First-principles data

| Compound | Symmetry | Method | Volume [Å³/atom] |
|---|---|---|---|
| Ni$_{3}$Sr$_{2}$ | Immm | PET-OMat-S (machine-learned potential) | 20.5 |